We ran DFT-HSE06 on Hg₃Cl₂ (#12) and found that its calculated electronic band gap is 2.00 eV.